First-principles data

MgCdSe2 [Pmc21]
functional: r2SCAN and r2SCAN+rVV10
ε(0): 8

YZrO3 [C2]
functional: r²SCAN
ε(0): 23

MgTi2O2(PO4)2 [P21/c]
functional: r²SCAN
ε(0): 11

Dy3CuGeS7 [P63]
functional: r²SCAN
ε(0): 15

α-NbO2 [I41/a]
functional: r²SCAN
ε(0): 31
measured: static permittivity 17.5 (low-temperature tetragonal, along c, 298 K, IR reflectance oscillator fit)

Ba2InF7 [P21/c]
functional: r²SCAN
ε(0): 8

Na2PtH4 [I4/mmm]
functional: r²SCAN
ε(0): 6

Sr2Co(BO3)2 [C2/m]
functional: PBEsol+U
ε(0): 11

Lu3AlO6 [R-3]
functional: r²SCAN
ε(0): 11

Sr3(BO3)As [P63/mmc]
functional: r²SCAN
ε(0): 12

C6H3Li2N3O7 [P21]
functional: r2SCAN and r2SCAN+rVV10
ε(0): 5

Ba2GaTaO6 [Fm-3m]
functional: r²SCAN
ε(0): 28

SrRuO3 [Cm]
functional: PBEsol+U
ε(0): 33

calcium tellurate (CaTeO4) [Pbcn]
functional: r²SCAN
ε(0): 9

KH3PO3F [P21/c]
functional: r²SCAN
ε(0): 5

2H-copper(I) gallium oxide [P63/mmc]
functional: r²SCAN
ε(0): 10

Sr2GaWO6 [P21/c]
functional: r2SCAN+U and HSE06
ε(0): 25

BaCaZnP2 [Cmc21]
functional: r2SCAN and r2SCAN+rVV10
ε(0): 17

Ca2LaBiO6 [R-3]
functional: r²SCAN
ε(0): 16

BiMg2O2(PO4) [Cmcm]
functional: r²SCAN
ε(0): 15

wurtzite-kesterite Ag2ZnSiS4
functional: r²SCAN
ε(0): 9

Ba2LaInSe4 [P2/m]
functional: r2SCAN and r2SCAN+rVV10
ε(0): 19

chromium disilicide (CrSi2) [Fddd]
functional: r²SCAN
ε(0): 62

BiMg2AlO6 [R3]
functional: r²SCAN
ε(0): 12

Cu2HfSe3 [C2/m]
functional: r²SCAN
ε(0): 15

Ga(SO4)F [P-1]
functional: r²SCAN
ε(0): 7

CuMg3O4 [Cmmm]
functional: r2SCAN and HSE06
ε(0): 12

LiPdGaF6 [P-31c]
functional: r2SCAN and HSE06
ε(0): 6

ZnNiPt2O6 [Cmmm]
functional: r2SCAN+U
ε(0): 12

vanadium(III) oxyfluoride (VOF) [P21]
functional: r2SCAN+U and HSE06
ε(0): 12

praseodymium metaphosphate (PrP3O9) [C2221]
functional: r²SCAN
ε(0): 7

zinc selenate (ZnSeO4) [Cmcm]
functional: r²SCAN
ε(0): 10